- H interstitial near the SiO2/GaN(1-100) interface, 2.1 Å into the amorphous SiO2 from interface 1, bonded to 1 O at charge +1, bonded to 1 Ga at charge -1, Fermi level at the VBM of GaN, against H2 molecules: r²SCAN (remark: one site in one model; its depth differs with its charge; not checked against measurements) defect formation energy E_f for q = -1 3.90 eV
- gas-phase ligand exchange AlF3 + Si(CH3)3(N(CH3)2) → Al(N(CH3)2)F2 + SiF(CH3)3: ωB97X-D3(BJ) entropy change from separated reactants to the transition state on the singlet potential energy surface at 298 K and 1 bar -203.5 J/(mol K), ΔE_ZPE (singlet TS minus separated reactants) 10.0 kJ/mol
- (CH3)3CNH2 adsorbed on a (111) rhodium surface already carrying 1.9 acetylacetonate groups per square nanometer, 1.57 nm² cell, acac: acetylacetonate: optB88-vdW//rev-vdW-DF2 (remark: the same calculation in rev-vdW-DF2 missed its lab check on clean surfaces; the clean surface's cell may differ in width) coverage-induced change in adsorption energy from the clean surface (positive if weaker) 0.03 eV
- amorphous InGaZnO4 with 6.9 OH per nm², surface O atom (bonded to Ga, and to Zr of the adsorbate; 0.1 Å above the adsorbate-free surface's top heavy atom) beside the adsorbed product of the step O-H* + O-Zr(NEtMe)3* → (O)2Zr(NEtMe)2* + HNEtMe (earlier: Zr(NEtMe)4 binds at O-H and loses NEtMe as HNEtMe), coverage 0.86 per nm²: HSE06 ΔSCF on r2SCAN+rVV10 geometries (remark: its lab check passed, but had no case like this; one small patch, and a learned potential made the glass; the surface is metastable, as it has a lower form; the product may have lower forms) O 1s core-level binding energy (CLBE, from the surface's pre-adsorption vacuum level, aligned to one measured peak) 535.06 eV, O 1s CLS relative to the substrate component 0.52 eV
- cubic ScAl (space group Pm-3m, No. 221), substitutional Mn on the Al site (MnAl), rich limits set by the pure elements or spontaneous vacancies, ignoring other compounds: RPBE on r2SCAN geometries (remark: not checked against measurements) solution energy of Mn under Sc-rich conditions, relative to bulk Mn -0.18 eV, solution energy of Mn under Al-rich conditions, relative to bulk Mn 0.69 eV
- Si(100)-(2×1), with one OH and one H on each dimer, and every OH on the same side of the row, one impact of a neutral 25 eV Ar atom, incident along the normal, aimed at a point 0.1 Å from the highest Si atom, on a line that passes 0.97 Å from H 2.0 Å above the top and 0.73 Å from O 1.5 Å above the top, slab at 0 K, depths below the host's highest atom, negative above it: r2SCAN molecular dynamics (remark: one trajectory, not a mean) distance from the projectile to the nearest atom at 39.3 fs 2.21 angstrom, distance from the projectile to the nearest atom at 53 fs 2.19 angstrom, distance from the projectile to the nearest atom at 128.1 fs 3.14 angstrom, distance from the projectile to the nearest atom at 209.5 fs 2.96 angstrom, distance from the projectile to the nearest atom at 247.2 fs 2.59 angstrom, distance from the projectile to the nearest atom at 313.6 fs 3.47 angstrom
- RuOF4 on the (0001) surface of ruthenium precovered with 11.8 fluorine atoms per nm², 1.02 nm² cell: r2SCAN+rVV10//rev-vdW-DF2 (remark: the same calculation in rev-vdW-DF2 missed its lab check on clean surfaces; it binds differently on the clean surface) coverage-induced change in adsorption energy from the clean surface (positive if weaker) 5.05 eV
- amorphous oxide of Ga and Zn in the atomic ratio 1:2, O atom (bonded to 1 Ga and 3 Zn at 1.84 to 2.14 Å), defect-free, quenched sample 6: LAK on r2SCAN geometries (remark: such values missed their lab check; a learned potential made the glass) C_Q(¹⁷O) 2.27 MHz
- baddeleyite (ZrO2), Hf–O complex (Hf_Zr–O_i), charge +1, spin 1/2, about C1 symmetry, nucleus: Zr with 8 O at 2.07 to 2.58 Å, 2.58 Å from the atom with the most spin: PBEsol on HSE06 geometries (remark: this charge is never the stable one) ⁹¹Zr quadrupole coupling constant C_Q -25.5 MHz, net spin within the atom's Voronoi cell -0.003 electrons
- pristine Ta(110), band of the bend of CH bonded to two C and two Ta (mixed with the C-C stretch of CH bonded to two C and two Ta; the 6th highest in wavenumber of 9 such; 3 modes per cell) at the reacting site after the step RuCp2 → Ru(C5H5)* + C5H5*, 1.2 nm² cell: r2SCAN+rVV10 (remark: not checked against measurements; the product may have lower forms) per-cell infrared absorption intensity for light polarized normal to the surface 3.0 km/mol
- polar orthorhombic Pca2₁ HfO2 with an O vacancy at the 180° domain wall on (010), with the tetragonal pattern kept and the polar layers in register, at -2% biaxial strain across the polar axis, charge 0, defect at (0.25, 0.75, 0.25) of the non-polar parent's cell, 3-fold O site, one defect per 52 Å² of wall, wall moving with oxygen staying in its cation tetrahedron: r2SCAN on r2SCAN+rVV10 geometries (remark: not checked against measurements) energy barrier for the domain wall to step through the defect in the easier direction 0.081 eV, barrier to the wall stepping through the defect in the less favorable direction 0.081 eV, overall energy barrier for the domain wall to pass the defect, easier direction 0.256 eV, ΔE_barrier for the DW to pass the defect, overall, harder direction 0.257 eV, domain-wall motion barrier without the defect, for the same wall area 0.190 eV
- clean (10-10) facet of AlN, ordered monolayer of the carboxylic acid C12H25NO2 (R-COOH → RCOO* + H*, R = 11-aminoundecyl, H* on a surface anion), 3.24 molecules per nm², 1 per cell: BEEF-vdW on rev-vdW-DF2 geometries (remark: not checked against measurements) grafting energy per molecule from the vapour onto the ungrafted surface (favourable when negative) -5.10 eV
- Co-for-Si substitution at the CSL interface of tetragonal WSi2(110) and TiN(111) (Ti-terminated), one solute atom per 0.71 nm², matched at 4:9 surface cells, rotated by 0.2°, TiN strained by 1.2% and 0.4%: r²SCAN (remark: this method missed its lab check; an idealized interface, with no sites tried inside the TiN; may not be fully relaxed; the conductor would break within itself first) free-surface minus interface segregation energy per solute atom (Rice-Wang, negative = embrittling), with the solute on the WSi2 fracture surface -0.72 eV, change in ideal work of separation per unit area on solute segregation, solute remaining on the WSi2 surface -0.16 J m-2
- free-standing (001) slab of antipolar orthorhombic (Pbca) Hf0.5Zr0.5O2 with 6 cation layers, indexed on a 10.0 × 5.2 × 5.1 Å cell, Hf and Zr in alternate planes, with 2 × (O replaced by 2 F) on each face per 53 Å² cell: LDA on r2SCAN+rVV10 geometries (remark: not checked against measurements; the bare film is only metastable) substitution energy per O replaced with 2 F, relative to the clean slab, with HF as reactant and H2O as by-product (negative if exothermic) -3.136 eV
- clean rutile TiO2(110) slab, ordered monolayer of the thiol C2H6S (R-SH → RS* + H*, R = ethyl, H* on a surface anion), 2.61 molecules per nm², 1 per cell: r2SCAN+rVV10 on rev-vdW-DF2 geometries (remark: not checked against measurements; sensitive to the slab's thickness; protons moved, so the layer isn't quite the equation's product) grafting energy per molecule from the vapour onto the ungrafted surface (favourable when negative) -1.13 eV
- cubic BN (space group F-43m, No. 216), substitutional Fe on the B site (FeB), charge -2, 3 unpaired electrons, no free-carrier scattering, 1e20 defects/cm³: HSE06 (partly with r2SCAN force constants) + T-matrix and Boltzmann transport (remark: the same calculation in r2SCAN missed its lab check on dopants that give free carriers; the defect's scattering is probably a little low; leaves out scattering by the defect's spin or reorientation; from a small supercell, whose images affect the defect strongly) 200 K lattice thermal conductivity 559 W m⁻¹ K⁻¹, 400 K lattice thermal conductivity 296 W m⁻¹ K⁻¹, 600 K lattice thermal conductivity 250 W m⁻¹ K⁻¹